WC on top of N-terminated diamond (111); DFT (r2SCAN); specific interfacial energy: 4.41 J/m2
PtSi on top of Si (100), with segregated H; DFT (r2SCAN); specific interfacial energy: 0.81 J/m2
interfacial N-site Se in the AlN/GaN(0001) heterostructure, 2.85×10¹⁴ atoms/cm²; DFT (r2SCAN); E_seg (relative to bulk GaN): 0.03 eV; E_seg (relative to bulk AlN): -0.87 eV; ΔE for solute transfer (bulk GaN → bulk AlN): 0.90 eV
V3Pd on top of GaN (000-1); DFT (r2SCAN); specific interfacial energy: 0.02 J/m2
Fe (110) in contact with Hf-terminated orthorhombic perovskite-structured SrHfO3 (010); r²SCAN+rVV10 (remark: this method failed a lab check: a work of adhesion's change between two substrates); work of separation: 1.63 J/m2; work of adhesion (capped at twice the metal surface energy): 1.63 J/m2; θc: 115 degrees
rhombohedral SrSn2As2 (0001)/cubic CeO2 (111) interface; r²SCAN+rVV10; shortest distance across the interface: 2.15 Å; interface dipole: -0.53 eV
Zr2Si on Si(001); r²SCAN with HSE06 band edges (remark: this method failed its lab check); φBn: 0.38 eV; φBp: 0.74 eV
HfH2 on 4H-SiC(000-1); r²SCAN with HSE06 band edges (remark: this method failed its lab check); φBn: 1.68 eV; φBp: 1.46 eV
P63/mmc InSe(0001) on Fm-3m GeTe(111); r²SCAN+rVV10; work of separation: 0.36 J/m2; shortest distance across the interface: 3.29 Å; interface dipole: 0.12 eV
Ca (001) in contact with anti-rutile-structured Ti2N (110); r²SCAN+rVV10; work of separation: 1.71 J/m2; work of adhesion (capped at twice the metal surface energy): 1.10 J/m2; θc: 0 degrees; interfacial separation: 1.68 Å
P in place of Ge or Si at the interface of NiSi0.5Ge0.5(10-1) on Si0.5Ge0.5(111), 1.88×10¹⁴ per cm²; hybrid DFT (HSE06) (remark: an idealized interface; the same calculation in r2SCAN failed its lab check); Schottky barrier height for electrons, φBn: 0.54 eV; valence-band Schottky barrier: 0.38 eV
In0.125Al0.6875Ga0.1875N/Al0.8125Ga0.1875N interface, (10−10) orientation, at the in-plane lattice constant of AlN; HSE06 + spin-orbit coupling; conduction-band edge of Al0.8125Ga0.1875N above that of In0.125Al0.6875Ga0.1875N: 0.703 eV; theoretical energy gap of In0.125Al0.6875Ga0.1875N: 3.904 eV; theoretical energy gap of Al0.8125Ga0.1875N: 5.137 eV
Cmcm ZrSi2(001) on P-4m2 CdZnTe2(100) [zincblende (110)]; r²SCAN+rVV10 with HSE06 band edges (remark: this method failed a lab check: a barrier's change between two metals on one substrate); φBn: 0.53 eV; φBp: 1.00 eV
Cr(110) on Zr-ended CaZrO3(010) (orthorhombic perovskite structure); r²SCAN+rVV10 (remark: this method failed a lab check: a work of adhesion's change between two substrates); work of separation: 1.96 J/m2; work of adhesion (capped at twice the metal surface energy): 1.96 J/m2; θc: 112 degrees
orthorhombic ZrSi2 (021)/orthorhombic BaCu2Se2 (101) interface; r²SCAN+rVV10 (remark: this method failed a lab check: work of separation); work of separation: 1.29 J/m2
Mg0.0625Cd0.0625Zn0.875O/ZnO on GaN(10−10); HSE06 + spin-orbit coupling; conduction-band edge of ZnO above that of Mg0.0625Cd0.0625Zn0.875O: 0.077 eV; theoretical energy gap of Mg0.0625Cd0.0625Zn0.875O: 2.430 eV; theoretical energy gap of ZnO: 2.475 eV
cubic LaCd (110)/hexagonal WC (10-10) interface; r²SCAN+rVV10; work of separation: 3.07 J/m2; shortest distance across the interface: 2.49 Å; Φ(LaCd) − Φ(WC): -2.13 eV
MgS0.4375Te0.5625/AlSb interface, (110) orientation, at the in-plane lattice constant of AlSb; HSE06 + spin-orbit coupling (remark: this method failed a lab check: barrier for electrons); conduction-band edge of AlSb above that of MgS0.4375Te0.5625: 0.264 eV
trigonal Si3N4 (10-10) covered by hexagonal WN (0001); r²SCAN+rVV10 with HSE06 band edges (remark: this method failed a lab check: a barrier's change between two metals on one substrate); φBn: 3.72 eV; φBp: 2.43 eV
crystalline NbTaC2 on amorphous HfO2 with 2 O/nm² between them; DFT (r2SCAN) (remark: a learned potential made the glass; this method failed its lab check); effective work function: 4.791 eV
PbFI on WSe2; HSE06 with r²SCAN's spin-orbit shift; theoretical energy gap of WSe2: 1.720 eV; theoretical energy gap of PbFI: 2.774 eV
C2/m Y2Si2O7(110) on P63/mmc GaSe(0001); r²SCAN+rVV10 with HSE06 band edges; valence-band edge of Y2Si2O7 above that of GaSe: -1.71 eV; conduction-band edge of Y2Si2O7 above that of GaSe: 3.12 eV
crystalline Zr3Nb/ZrO2 gate stack, interfacial oxygen 7 nm⁻²; DFT (r2SCAN) (remark: a learned potential made the glass; this method failed its lab check); effective work function: 3.501 eV
P4/nmm TaMoN(001) on P-3m1 TiS2(0001); r²SCAN+rVV10; shortest distance across the interface: 2.61 Å; interface dipole: -3.25 eV